First-principles data

1. tetragonal YSi$_2$, Pd substituting for Si (Pd$_{\mathrm{Si}}$), 1 in 20: PBEsol electronic density of states near the Fermi level (within about 0.4 eV) 0.408 states/eV per atom
2. BSi2As (I-42d), (110) surface, 7.2 Å film: r2SCAN surface formation energy 1.68 J/m2
3. S1 Se7 Sn4, sheet: PBEsol (remark: doubtful) electron affinity χ 5.23 eV
4. Au1 La3 Rh1(100) slab (#63), 8.2 Å film: PBEsol surface formation energy 0.96 J/m2
5. Bi2 F12 Zn1 (#2): r2SCAN+D3(BJ) theoretical energy gap 2.82 eV
6. Ge1 O8 Si2 Zn2 (#2), neutral vacant O site (Va$_{\mathrm{O}}$) (site 4 of 4), 26-atom cell: HSE06@PBE theoretical widest gap in the density of states around E$_F$ 3.186 eV, theoretical gap between the highest occupied and lowest unoccupied levels 3.186 eV
7. Pb4Hf3TiO12 (Pm), Al substituting for Pb (site 3 of 3), 1 in 8: HSE06 lattice parameter a 4.172 angstrom, b-axis lattice constant 11.48 angstrom, c-axis lattice parameter 5.831 angstrom, average of the 3 shortest interatomic distances from the doping site 1.821 angstrom, volumetric strain based on volume per atom -0.077 %
8. Al2 Ga3 P4 Sb1 (#8), Sn substituting for Al (Sn$_{\mathrm{Al}}$) (next to 4 P), 1 in 6: r2SCAN lattice parameter a 13.20 angstrom, b-axis lattice constant 3.993 angstrom, c-axis lattice parameter 9.734 angstrom, average of the 4 shortest interatomic distances from the doping site 2.573 angstrom, volumetric strain based on volume per atom 1.736 %
9. Nb1 Se1 Te1 (#160), sheet, 2 layers: HSE06+D3(BJ) theoretical energy gap 0.00 eV
10. C7 Mo5 W2 (#187): HSE06 second-order elastic constant C$_{33}$ 991.3 GPa, second-order elastic constant C$_{44}$ 309.9 GPa, Poisson's ratio (Voigt–Reuss–Hill average) 0.207
11. Cd3 Hg2 Te6 Zn1 (#1), Bi substituting for Te (Bi$_{\mathrm{Te}}$) (site 6 of 6), 1 in 18: r2SCAN lattice parameter a 4.569 angstrom, b-axis lattice constant 9.194 angstrom, c-axis lattice parameter 10.29 angstrom, average of the 4 shortest interatomic distances from the doping site 2.793 angstrom, volumetric strain based on volume per atom 0.213 %
12. C1 Ge2 La2 Mn2 (#12), neutral vacant Ge site (Va$_{\mathrm{Ge}}$), 28-atom cell: PBEsol electronic density of states near the Fermi level (within about 0.4 eV) 0.842 states/eV per atom, spin polarization P close to the Fermi level -17.23 %, total spin magnetic moment of the cell 5.834 Bohr magnetons, maximum spin magnetic moment on a single atom 2.149 Bohr magnetons
13. Ga1 N1 Nb2 (#194): optPBE-vdW (remark: doubtful: it includes the strain energy of another functional's geometry) formation enthalpy -0.73 eV atom⁻¹
14. Ag4 In2 Zn1 (#12): r2SCAN+SOC electronic density of states near the Fermi level (within about 0.2 eV) 0.290 states/eV per atom
15. W4Ir5Zn (P4/mmm), (101) surface, 11.0 Å film: HSE06 theoretical energy gap 0.00 eV
16. Ti2Si2MoC5 (P3m1), Hf substituting for Ti (site 1 of 2), 1 in 8: r2SCAN substitution energy E$_{sub}$ 0.08 eV
17. NbSn2S6 (C2/m): r2SCAN+D3(BJ)-ATM formation enthalpy -0.75 eV atom⁻¹
18. Ag5 Ga3 Sr2 (#115), neutral Ga-on-Ag antisite defect (Ga$_{\mathrm{Ag}}$) (site 2 of 4), 30-atom cell, from the pure elements: BEEF-vdW (remark: doubtful: it includes the strain energy of another functional's geometry) formation enthalpy -0.19 eV
19. Sr5Sn3 (Fmmm): r2SCAN theoretical gap between the highest occupied and lowest unoccupied levels 0.000 eV
20. Au1 Bi1(110) slab (#225), 10.3 Å film: PBEsol surface formation energy 0.69 J/m2
21. Cu1 La1 Y2(110) slab (#123), 7.4 Å film: PBEsol surface formation energy 1.01 J/m2
22. Ba2 H1 P1 Pd1 (#11): AM05 theoretical energy gap 0.35 eV
23. Hg1 K1 Se1(001) slab (#12), 21.7 Å film: r2SCAN valence band maximum below the vacuum level 3.41 eV
24. Al2 Cu3 Ti1 (#194), Si substituting for Al (Si$_{\mathrm{Al}}$), 1 in 12: r2SCAN electronic density of states near the Fermi level (within about 0.4 eV) 0.436 states/eV per atom
25. AgCu2GaS4 (I-42m), P substituting for S, 1 in 16: HSE06 substitution energy E$_{sub}$ 1.16 eV
26. La2 Sn2 Sr1 (#127), In substituting for Sn (In$_{\mathrm{Sn}}$), 1 in 12: r2SCAN substitution energy E$_{sub}$ 0.80 eV
27. In3GaAl2N3AsP2 (P1): PET-OMat-S (machine-learned potential) longitudinal acoustic velocity (polycrystalline average) 5.218 km/s, transverse elastic wave velocity in the polycrystal 2.728 km/s, θ$_D$ from elastic constants 344.9 K
28. Mo1 Ti1 V4 (#65): HISS electronic density of states near the Fermi level (within about 0.4 eV) 0.766 states/eV per atom, alloy formation enthalpy from the Cmmm parent compounds V$_5$Mo and Ti$_5$Mo 50.17 meV/atom
29. I1 K1 O3 (#161), Ba substituting for K (Ba$_{\mathrm{K}}$), 1 in 8: PBEsol lattice parameter a 6.157 angstrom, average of the 6 shortest interatomic distances from the doping site 2.826 angstrom, volumetric strain based on volume per atom -1.556 %
30. HfTa4Si3 (I4/mcm), (100) surface, 10.0 Å film: WC work function 4.28 eV
31. Mg3CdHgSeTe4 (P1): PBEsol longitudinal acoustic velocity (polycrystalline average) 3.385 km/s, transverse elastic wave velocity in the polycrystal 1.609 km/s, θ$_D$ from elastic constants 169.3 K
32. As1 Te2 Tl1 (#160), neutral As-on-Te antisite defect (As$_{\mathrm{Te}}$) (site 1 of 2), 28-atom cell, from the pure elements: r2SCAN+SOC (remark: doubtful: it includes the strain energy of another functional's geometry) formation enthalpy 0.63 eV